DD-RSH-CAM gives substitutional Au on the Ga site (Au_Ga) in luzonite-type Ga3AlAs4 (ordered alloy) a distance between Au and its nearest neighbor As in the 0 charge state of 2.51 Å and a magnitude of the Au displacement from its lattice site for defect charge 0 of 0.01 Å.